Simulation summary

When Hf3TiCr2Si4 in Amm2 is calculated with SevenNet-0 (machine-learned potential), the Debye temperature from elastic constants is 352.9 K.

When a neutral V_Ac center in monoclinic K2AcLaS4 in P2/m, no. 10 (32-atom cell) is calculated with DD-r2SCANH, the calculated maximum gap around the Fermi energy is 2.747 eV, the calculated HOMO-LUMO gap is 0.855 eV, the total spin magnetic moment of the cell is 3 Bohr magnetons and the max. atomic spin moment ms is 0.548 Bohr magnetons.

We ran HSE on a Bi_Ca center in lime (calcia) (1 in 16) (remark: doubtful: it includes the strain energy of another functional's geometry) and found that its substitution energy is 7.17 eV.

When a (001) slab of orthorhombic Ag2ClF2 in Fddd, no. 70 (4.7 Å film) is calculated with r2SCAN+D3(BJ)-ATM, the work function Φ is 6.61 eV.

We ran GGA-PBEsol on a (10-10) slab of trigonal In2GaN3 in P-3m1, no. 164 (11.0 Å film) and found that its calculated band-gap energy is 0.00 eV.

When a (11-20) slab of hexagonal Li2NbVSe4 in P-6m2, no. 187 (3.4 Å film) is calculated with r²SCAN, the calculated band-gap energy is 0.00 eV.

We ran GGA-PBEsol on a Co_Fe center in tetragonal Ta2VFe in P4/mmm, no. 123 (1 in 8) and found that its density of electronic states g(E) within roughly 0.4 eV on either side of the Fermi level is 0.818 states/eV per atom, its electron spin polarization in an energy window around EF is 6.63 % and its max. atomic spin moment ms is 0.566 Bohr magnetons.

We ran TASK on a neutral Nb_i center in trigonal Nb2CSe2 in P-3m1, no. 164 (35-atom cell) and found that its density of electronic states g(E) within roughly 0.4 eV on either side of the Fermi level is 0.393 states/eV per atom.

We ran GGA-PBEsol on a neutral V_Ti center (site 1 of 3) in trigonal titanium sesquisulfide in P-31c, no. 163 (40-atom cell) and found that its density of electronic states g(E) within roughly 0.4 eV on either side of the Fermi level is 0.518 states/eV per atom.

We ran MACE-MPA-0 (machine-learned potential) on a (001) slab of monoclinic MnSe2O5 in C2/c, no. 15 (12.7 Å film) and found that its surface energy σ is 0.18 J/m².

We ran r²SCAN on a Hf_Y center in triclinic Y2CoS2Te2O14 in P-1, no. 2 (1 in 4) and found that its cell length a is 5.191 Å, its b is 7.715 Å, its unit-cell edge length c is 8.086 Å, its mean distance between the dopant and its 8 nearest neighbours is 2.228 Å and its atomic volume change ΔΩ/Ω0 is -2.103 %.

We ran PET-OMat-S (machine-learned potential) on Na substituting for Pt in PtTe2 in P-3m1 (1 in 9) and found that its substitution energy is 1.35 eV.

When the (100) surface of NdCo2B2 in I4/mmm (3.5 Å film) is calculated with GGA-PBEsol, the total magnetic moment per atom is 0.99 μB/atom.

We ran vdW-DF2 on trigonal La6SbAs2Br6 in P-31m, no. 162 (remark: doubtful: it includes the strain energy of another functional's geometry) and found that its alloy formation enthalpy from the P-3m1 parent compounds La2SbBr2 and La2AsBr2 is 6.346 meV/atom.

When an In_Hg center in tetragonal Li2HgBr4 in P-42m, no. 111 (1 in 4) is calculated with PBEsol+D3(BJ), the total spin magnetic moment of the cell is 0.926 Bohr magnetons and the max. atomic spin moment ms is 0.338 Bohr magnetons.

When an As_N center (next to 6 Ta) in trigonal Ta2WMoN4 in P3m1, no. 156 (1 in 16) is calculated with SOGGA, the density of electronic states g(E) within roughly 0.4 eV on either side of the Fermi level is 0.311 states/eV per atom.

When orthorhombic La2Co5B4 in Fmmm, no. 69 is calculated with r²SCAN, the cell length a is 5.163 Å, the b is 9.616 Å and the unit-cell edge length c is 10.60 Å.

We ran PET-OMat-S (machine-learned potential) on Sn substituting for In (6-fold site) in InSe in Pmmn (1 in 12) and found that its substitution energy is 0.04 eV.

When the (010) surface of Hg3STe2 in Imm2 (13.4 Å film) is calculated with HSE, the calculated minimum vertical band gap is 0.801 eV.

When a (11-20) slab of rhombohedral BaPtAl2 in R3m, no. 160 (8.7 Å film) is calculated with GGA-PBEsol (remark: doubtful), the density of electronic states g(E) within roughly 0.2 eV on either side of the Fermi level is 0.613 states/eV per atom.

We ran HSE on a neutral Li_i center in orthorhombic Ga3AsSb2 in Pmm2, no. 25 (24-atom cell) and found that its calculated maximum gap around the Fermi energy is 0.572 eV and its calculated HOMO-LUMO gap is 0.000 eV.

When a neutral V_Co center (next to 12 Ni) in monoclinic Co3Ni7 in C2/m, no. 12 (30-atom cell, Ni-rich) is calculated with GGA-PBEsol, the energy of formation is 1.49 eV.

We ran rVV10 on a neutral S_At center in monoclinic BiSAt in P2_1/m, no. 11 (24-atom cell) and found that its calculated maximum gap around the Fermi energy is 1.133 eV and its calculated HOMO-LUMO gap is 0.000 eV.

We ran r²SCAN on monoclinic Hf2TeSe in Pc, no. 7 and found that its Se–neighbour distance averaged over the 6 closest atoms is 2.789 Å and its Te–neighbour distance averaged over the 6 closest atoms is 2.821 Å.